Calculated properties

Task: estimate the r2SCAN result for an O atom (bonded to 2 In and 1 Ga; 2.71 Å from the defect) at interstitial H (charge -1; as H on metal; nearest metals In at 1.8 Å, In at 2.1 Å, Ga at 3.3 Å, Zn at 3.4 Å and In at 3.6 Å) in amorphous oxide with a metal composition of In:Ga:Zn = 2:2:1 (remark: such values missed their lab check; a learned potential made the glass; usually not the lowest form at this charge).
Answer: quadrupole coupling C_Q of ¹⁷O 5.16 MHz and field-gradient asymmetry η 0.46

Task: estimate the r2SCAN result for an O atom (bonded to 2 Ga and 1 Zn; 3.66 Å from the defect) at interstitial H (charge +1; as a hydroxyl; nearest metals Zn at 2.5 Å, In at 2.6 Å, In at 2.6 Å, In at 2.7 Å and Ga at 2.9 Å) in amorphous InGaZnO4 with a low mass density of 5.53 g cm⁻³ (remark: such values missed their lab check; a learned potential made the glass).
Answer: quadrupole coupling C_Q of ¹⁷O 5.67 MHz and field-gradient asymmetry η 0.14

Q: What does LAK on r2SCAN geometries give for an O atom (bonded to 3 In; to 4 In without the defect; 2.84 Å from the defect) at an O vacancy holding one H (charge -1; as H on metal; the missing O was bonded to 3 In; nearest metals In at 1.8 Å, In at 1.9 Å, In at 2.2 Å, In at 3.5 Å and In at 3.5 Å) in a-In2O3 (remark: such values missed their lab check; a learned potential made the glass; it may ionize in a larger cell; metals trap two of the electrons, and in HSE06 such forms are almost never as stable as charge +1)?
A: The quadrupole coupling C_Q of ¹⁷O is 4.59 MHz.

Q: What does r2SCAN give for an O atom (bonded to 2 In and 1 Zn; to 3 In and 1 Zn without the defect; 2.54 Å from the defect) at an O vacancy holding one H (charge +1; as H on metal; the missing O was bonded to 1 In, 1 Ga and 2 Zn; nearest metals Ga at 1.7 Å, Zn at 2.1 Å, In at 2.5 Å, Zn at 2.8 Å and Zn at 3.5 Å) in amorphous oxide with a metal composition of In:Ga:Zn = 4:2:3 (remark: such values missed their lab check; a learned potential made the glass)?
A: The quadrupole coupling C_Q of ¹⁷O is 4.82 MHz and the field-gradient asymmetry η is 0.17.

Task: estimate the r2SCAN with semicore states result for an O atom (bonded to 1 Ga and 3 Zn at 1.94 to 2.00 Å) in amorphous Ga-Zn-O with Ga:Zn = 1:5 (defect-free quenched configuration #2) (remark: such values missed their lab check; a learned potential made the glass).
Answer: quadrupole coupling C_Q of ¹⁷O -2.78 MHz

Q: What does HSE06 on r2SCAN geometries give for an O atom (bonded to 3 Ga; 2.93 Å from the defect) at an O vacancy holding one H (charge +1; as H on metal; the missing O was bonded to 3 Ga; nearest metals Ga at 1.8 Å, Ga at 2.0 Å, Ga at 2.3 Å, Ga at 3.1 Å and Ga at 3.2 Å) in amorphous Ga2O3 (remark: such values missed their lab check; a learned potential made the glass)?
A: The quadrupole coupling C_Q of ¹⁷O is 6.45 MHz.

Task: estimate the LAK on r2SCAN geometries result for an O atom (bonded to 1 In and 2 Ga at 1.83 to 2.08 Å) in amorphous oxide with a metal composition of In:Ga:Zn = 1:2:1 (defect-free quenched configuration #4) (remark: such values missed their lab check; a learned potential made the glass).
Answer: quadrupole coupling C_Q of ¹⁷O 5.56 MHz

Task: estimate the HSE06 on r2SCAN geometries result for an O atom (bonded to 3 In; 3.09 Å from the defect) at interstitial H (charge -1; as a hydroxyl; nearest metals In at 2.8 Å, In at 2.8 Å, In at 2.9 Å, In at 3.0 Å and In at 3.1 Å) in amorphous In-Ga-Zn oxide (In:Ga:Zn = 2:1:1) (remark: such values missed their lab check; a learned potential made the glass; it may ionize in a larger cell; metals trap two of the electrons, and in HSE06 such forms are almost never as stable as charge +1; includes a lasting rearrangement of the glass).
Answer: quadrupole coupling C_Q of ¹⁷O 4.23 MHz

Task: estimate the HSE06 on r2SCAN geometries result for an O atom (bonded to 4 Zn; 3.19 Å from the defect) at interstitial H (charge +1; as a hydroxyl; nearest metals Zn at 2.5 Å, Zn at 2.7 Å, Zn at 2.8 Å, Ga at 2.8 Å and Ga at 3.1 Å) in amorphous Ga-Zn-O with Ga:Zn = 1:2 (remark: such values missed their lab check; a learned potential made the glass; includes a lasting rearrangement of the glass).
Answer: quadrupole coupling C_Q of ¹⁷O 2.82 MHz

Q: What does HSE06 on r2SCAN geometries give for an O atom (bonded to 3 In and 1 Zn; 2.94 Å from the defect) at an O vacancy holding two H (charge +2; as one H on metal and a hydroxyl; the missing O was bonded to 2 In and 2 Zn; nearest metals Zn at 1.9 Å, In at 2.0 Å, In at 2.3 Å, Zn at 3.0 Å and Zn at 3.5 Å) in amorphous In-Zn-O with In:Zn = 1:2 (remark: such values missed their lab check; a learned potential made the glass)?
A: The quadrupole coupling C_Q of ¹⁷O is 2.29 MHz.

Q: What does LAK on r2SCAN geometries give for an O atom (bonded to 3 In and 1 Zn; 3.14 Å from the defect) at an O vacancy (charge +2; the missing O was bonded to 2 In and 1 Ga; nearest metals Ga at 2.4 Å, In at 2.6 Å, Ga at 3.2 Å, In at 3.3 Å and Zn at 3.4 Å) in amorphous In-Ga-Zn oxide (In:Ga:Zn = 3:1:2) (remark: such values missed their lab check; a learned potential made the glass; the sign means little, as η is near 1)?
A: The quadrupole coupling C_Q of ¹⁷O is 2.68 MHz.

Q: What does HSE06 on r2SCAN geometries give for an O atom (bonded to 3 In and 1 Zn; 3.32 Å from the defect) at an O vacancy (charge 0; the missing O was bonded to 3 In and 1 Zn; nearest metals In at 1.7 Å, In at 1.9 Å, Zn at 2.2 Å, In at 2.7 Å and In at 3.5 Å) in amorphous oxide with a metal composition of In:Ga:Zn = 5:1:3 (remark: such values missed their lab check; a learned potential made the glass)?
A: The quadrupole coupling C_Q of ¹⁷O is -1.82 MHz.

Q: What does r2SCAN give for an O atom (bonded to 2 Ga and 1 Zn at 1.80 to 2.03 Å) in amorphous oxide with a metal composition of In:Ga:Zn = 1:3:2 (defect-free quenched configuration #4) (remark: such values missed their lab check; a learned potential made the glass)?
A: The quadrupole coupling C_Q of ¹⁷O is 6.09 MHz and the field-gradient asymmetry η is 0.21.

Q: What does HSE06 on r2SCAN geometries give for an O atom (bonded to 2 In and 2 Zn; 3.53 Å from the defect) at an O vacancy (charge 0; the missing O was bonded to 3 In and 1 Ga; nearest metals Ga at 1.6 Å, In at 1.9 Å, In at 2.4 Å, In at 2.4 Å and Ga at 3.5 Å) in amorphous oxide with a metal composition of In:Ga:Zn = 2:1:2 (remark: such values missed their lab check; a learned potential made the glass)?
A: The quadrupole coupling C_Q of ¹⁷O is 2.28 MHz.

Q: What does LAK on r2SCAN geometries give for an O atom (bonded to 1 In and 3 Zn at 2.00 to 2.20 Å) in amorphous In-Zn oxide (In:Zn = 2:1) (defect-free, quenched sample 2) (remark: such values missed their lab check; a learned potential made the glass)?
A: The quadrupole coupling C_Q of ¹⁷O is -2.67 MHz.

Task: estimate the r2SCAN result for an O atom (bonded to 2 In and 1 Ga; to 3 In and 1 Ga without the defect; 3.06 Å from the defect) at an O vacancy holding one H (charge -1; as H on metal; the missing O was bonded to 2 In and 1 Ga; nearest metals In at 1.4 Å, In at 1.9 Å, Ga at 2.2 Å, In at 3.4 Å and In at 3.4 Å) in amorphous In-Ga-O with In:Ga = 2:1 (remark: such values missed their lab check; a learned potential made the glass; metals trap two of the electrons, and in HSE06 such forms are almost never as stable as charge +1; the sign means little, as η is near 1).
Answer: quadrupole coupling C_Q of ¹⁷O 4.74 MHz and field-gradient asymmetry η 0.98

Task: estimate the r2SCAN with semicore states result for an O atom (bonded to 1 In and 2 Ga at 1.87 to 2.14 Å) in amorphous In-Ga-O with In:Ga = 1:2 (defect-free quenched configuration #2) (remark: such values missed their lab check; a learned potential made the glass).
Answer: quadrupole coupling C_Q of ¹⁷O 5.38 MHz

Q: What does LAK on r2SCAN geometries give for an O atom (neighbours Ga at 1.90 Å (which has 5 O), Ga at 1.91 Å (3 O), Zn at 1.95 Å (4 O); 2.38 Å from the defect) at an O vacancy holding one H (charge -1; as H on metal; the missing O was bonded to 2 Ga and 1 Zn; nearest metals Ga at 1.4 Å, Zn at 1.5 Å, Ga at 2.1 Å, Zn at 3.1 Å and Ga at 3.3 Å) in amorphous Ga-Zn-O with Ga:Zn = 2:1 (remark: such values missed their lab check; a learned potential made the glass; metals trap two of the electrons, and in HSE06 such forms are almost never as stable as charge +1)?
A: The quadrupole coupling C_Q of ¹⁷O is 5.77 MHz and the field-gradient asymmetry η is 0.09.

Q: What does HSE06 on r2SCAN geometries give for an O atom (bonded to 1 In and 3 Zn; 3.02 Å from the defect) at an O vacancy holding two H (charge +2; as one H on metal and a hydroxyl; the missing O was bonded to 2 In and 2 Zn; nearest metals Zn at 1.8 Å, Zn at 2.3 Å, In at 2.5 Å, In at 2.6 Å and Zn at 2.8 Å) in amorphous In-Zn-O with In:Zn = 1:3 (remark: such values missed their lab check; a learned potential made the glass)?
A: The quadrupole coupling C_Q of ¹⁷O is 2.93 MHz.

Task: estimate the r2SCAN result for an O atom (bonded to 2 In and 1 Zn at 1.91 to 2.26 Å) in amorphous oxide with a metal composition of In:Ga:Zn = 1:1:2 (defect-free quenched configuration #1) (remark: such values missed their lab check; a learned potential made the glass).
Answer: quadrupole coupling C_Q of ¹⁷O 3.68 MHz and field-gradient asymmetry η 0.61

Task: estimate the HSE06 on r2SCAN geometries result for an O atom (bonded to 2 In and 1 Ga at 1.85 to 2.18 Å) in amorphous oxide with a metal composition of In:Ga:Zn = 3:2:1 (defect-free quenched configuration #2) (remark: such values missed their lab check; a learned potential made the glass).
Answer: quadrupole coupling C_Q of ¹⁷O 5.64 MHz

Task: estimate the r2SCAN result for an O atom (bonded to 2 In and 1 Zn; 3.17 Å from the defect) at an O vacancy holding two H (charge +2; as one H on metal and a hydroxyl; the missing O was bonded to 3 In; nearest metals In at 1.8 Å, In at 2.3 Å, In at 2.3 Å, In at 3.2 Å and In at 3.6 Å) in amorphous oxide with a metal composition of In:Ga:Zn = 10:1:1 (remark: such values missed their lab check; a learned potential made the glass).
Answer: quadrupole coupling C_Q of ¹⁷O 4.20 MHz and field-gradient asymmetry η 0.75

Task: estimate the r2SCAN result for an O atom (bonded to 1 Ga and 2 Zn; 2.68 Å from the defect) at interstitial H (charge -1; as H on metal; nearest metals Ga at 1.6 Å, Zn at 2.5 Å, Ga at 2.7 Å, In at 2.9 Å and In at 3.3 Å) in amorphous oxide with a metal composition of In:Ga:Zn = 1:4:1 (remark: such values missed their lab check; a learned potential made the glass; usually not the lowest form at this charge).
Answer: quadrupole coupling C_Q of ¹⁷O 5.48 MHz and field-gradient asymmetry η 0.50

Q: What does HSE06 on r2SCAN geometries give for an O atom (bonded to 3 In and 1 Ga at 2.09 to 2.30 Å) in amorphous oxide with a metal composition of In:Ga:Zn = 4:1:1 (defect-free quenched configuration #1) (remark: such values missed their lab check; a learned potential made the glass; the sign means little, as η is near 1)?
A: The quadrupole coupling C_Q of ¹⁷O is 3.69 MHz.